A15 Nb3Al (Pm-3n), Lu substituting for Nb, 8.33% Lu by r2SCAN -> DOS within ~0.4 eV of E_F 1.099 states/eV per atom
Cs4KCuO2S (P4/mmm) by GAM -> cell volume per atom 36.3 Å³/atom
Br₄ICl₃ (Imm2) by PBEsol+D3(BJ) (remark: doubtful) -> hole effective mass (harmonic mean over directions) 1.486 m_e
Cr4GeSe8 (R-3m), Mn substituting for Cr (site 2 of 2), 1 in 8 by PBEsol -> DOS within ~0.4 eV of E_F 0.464 states/eV per atom, spin polarisation near the Fermi level 73.33 %, net μ_spin per cell 21.2 Bohr magnetons, max. atomic spin moment m_s 3.015 Bohr magnetons